DFT results

Formula & Symmetry & System & Theory & Remark & Largest single-site spin moment (m$_{max}$) [μ_B] \\
\hline
Cs2TlTiBr6 & I4/mmm & - & r²SCAN-L & - & 0.872 \\
Ba5Sb4 & P21/c & S substituting for Sb (7-fold site), 1 in 16 & r²SCAN & doubtful: differences from other cells or methods may come from unequal k-meshes, smearings or other settings & 0.198 \\